First-principles data

InAs (indium monoarsenide) in P3m1, #156, substitutional Te impurity at the As site (Te_As), 1 in 18 by PBE+D3 (remark: doubtful: it includes the strain energy of another functional's geometry) -> substitutional energy 0.2 eV
TaNbSe₂Te₂ in P6̄m2, #187, substitutional Ga impurity at the Nb site (Ga_Nb), 1 in 4 by SevenNet-0 (machine-learned potential) (remark: doubtful: it includes the strain energy of another functional's geometry) -> substitutional energy 2.3 eV
Be₄NiSi in F4̄3m, #216, substitutional Ge impurity at the Be site (Ge_Be), 1 in 16 by DFT-r2SCAN (remark: doubtful: it includes the strain energy of another functional's geometry) -> substitutional energy 2.7 eV
RuCu2Al6 in P-3m1, Fe substituting for Ru, 1 in 4 by MACE-MPA-0 (machine-learned potential) -> substitutional energy 0.9 eV
Zn₂Al₃ in C2/m, #12, substitutional Hg impurity at the Zn site (Hg_Zn), 1 in 14 by DFT-PBEsol -> substitutional energy 0.3 eV
Si5C in I-4m2, N substituting for C, 1 in 5 by MACE-MPA-0 (machine-learned potential) (remark: doubtful: it relaxed to a cell whose proportions differ from the given one's by over 8%) -> substitutional energy -0.6 eV
Al4Hf2C5 in C2/m, Mo substituting for Hf, 1 in 6 by vdW-DF-cx (remark: doubtful: it includes the strain energy of another functional's geometry) -> substitutional energy 2.4 eV
Ga2Al5As7 in P1, Si substituting for Ga, 1 in 4 by DFT-PBEsol (remark: doubtful) -> substitutional energy 1.4 eV
YSc3InN5 in I4mm, C substituting for N (next to 2 Sc and 4 Y), 1 in 25 by PET-OMat-S+D3(BJ) (machine-learned potential) -> substitutional energy 4.2 eV
In₂GaSb₃ in P3m1, #156, substitutional Cd impurity at the In site (Cd_In) (site 2 of 2), 1 in 8 by DFT-PBEsol -> substitutional energy 0.4 eV
MgInAlO4 in R3m, Zn substituting for Mg, 1 in 4 by DFT (LDA) (remark: doubtful: it includes the strain energy of another functional's geometry) -> substitutional energy 2.4 eV
Sn₂GeSiO₈ in Imm2, #44, substitutional Al impurity at the Sn site (Al_Sn) (site 1 of 2), 1 in 8 by r2SCAN+D3(BJ) -> substitutional energy -1.9 eV
A15 Ti₃Sb, substitutional Pb impurity at the Sb site (Pb_Sb), 1 in 8 by DFT-PBEsol -> substitutional energy 1.2 eV
PbNbO₃ in Pm3̄m, #221, substitutional Ga impurity at the Pb site (Ga_Pb), 1 in 8 by SCAN (remark: doubtful: it includes the strain energy of another functional's geometry) -> substitutional energy -0.6 eV
Ti₈C₅ in R3̄m, #166, substitutional Se impurity at the C site (Se_C) (site 3 of 3), 1 in 10 by DFT-r2SCAN -> substitutional energy 0.4 eV
PdCd₃ in Pm3̄m, #221, substitutional Pt impurity at the Pd site (Pt_Pd), 1 in 8 by DFT-r2SCAN -> substitutional energy 0.1 eV
SnPt₃S₂Se₆ in P3m1, #156, substitutional P impurity at the Se site (P_Se) (site 6 of 6), 1 in 24 by PBE+D3(BJ) -> substitutional energy 0.4 eV
FeOCl (iron(III) oxychloride) in P2/c, #13, substitutional Mn impurity at the Fe site (Mn_Fe), 1 in 12 by rev-vdW-DF2 -> substitutional energy -1.1 eV
α-Si3N4 in P31c, O substituting for N (site 3 of 4), 1 in 16 by MACE-MPA-0 (machine-learned potential) -> substitutional energy -1.6 eV
NbWS₂Se₂ in P6̄m2, #187, substitutional Te impurity at the Se site (Te_Se), 1 in 8 by SevenNet-l3i5 (machine-learned potential) (remark: doubtful: it includes the strain energy of another functional's geometry) -> substitutional energy 0.8 eV
ZrSiC2 in P3m1, B substituting for C (site 2 of 6), 1 in 24 by DFT-r2SCAN -> substitutional energy 1.4 eV
VNb₂CN₂ in P6̄m2, #187, substitutional Bi impurity at the vanadium site (Bi_V), 1 in 4 by MACE-MPA-0 (machine-learned potential) -> substitutional energy 5.5 eV
BaAl4 in I4/mmm, Ga substituting for Al (5-fold site), under +1.5% of biaxial strain in the (001) plane, 1 in 20 by rev-vdW-DF2 (remark: doubtful: it includes the strain energy of another functional's geometry) -> substitutional energy -0.3 eV
ZrTiO₄ (zirconium titanate) in C2/m, #12, substitutional Nb impurity at the Ti site (Nb_Ti), 1 in 6 by DFT-PBEsol -> substitutional energy 1.9 eV
SnSSe in I41md, Bi substituting for Sn, 1 in 8 by AM05 (remark: doubtful: it includes the strain energy of another functional's geometry) -> substitutional energy 0.9 eV
Pt₄GeSi₃ in Pm, #6, substitutional Cu impurity at the Pt site (Cu_Pt) (site 3 of 4), 1 in 16 by DFT-PBEsol -> substitutional energy 1.2 eV
InAlO3 in P1, Si substituting for Al (6-fold site), 1 in 6 by DFT-PBE -> substitutional energy 1.9 eV
C15 CaAl₂ in Fd3̄m, #227, substitutional Cd impurity at the Al site (Cd_Al), 1 in 32 by DFT-PBEsol (remark: doubtful) -> substitutional energy 0.3 eV
Bi₂Sb₂SeTe₅ in Cm, #8, substitutional Sn impurity at the Bi site (Sn_Bi) (site 1 of 2), 1 in 6 by DFT (LDA) (remark: doubtful: it includes the strain energy of another functional's geometry) -> substitutional energy 0.1 eV
Ta₃NbS₈ in Pmm2, #25, substitutional Cl impurity at the S site (Cl_S) (site 1 of 4), 1 in 16 by optB88-vdW (remark: doubtful: it includes the strain energy of another functional's geometry) -> substitutional energy -0.8 eV
Cd₃ZnSe₄ in P4̄3m, #215, substitutional Sb impurity at the Se site (Sb_Se), 1 in 16 by PET-OMat-S (machine-learned potential) -> substitutional energy 2.0 eV
BaAgBi in P6₃/mmc, #194, substitutional K impurity at the Ba site (K_Ba), 1 in 8 by DFT-PBE (remark: doubtful: it includes the strain energy of another functional's geometry) -> substitutional energy 1.4 eV